Computed values

Li substituting for Mg (site 1 of 2) in Mg3HfAu4 [P4/mmm] (1 in 12) was studied in DFT-HSE06, where its substitutional energy equals 0.2 eV. Co₂Mo₄Nb₅Ti [I4mm, tetragonal] was studied in r2SCAN+rVV10, where its volume per atom equals 16 Å³/atom. Within PET-OMat-S (machine-learned potential), CdSnBeSe3 [P21/m] is found to have a bulk modulus B of 25 GPa. Within rVV10, ordered SbSe₁.₅S₀.₅ [Cm, monoclinic] (remark: doubtful) is found to have an electron band mass of 0.24 m_e.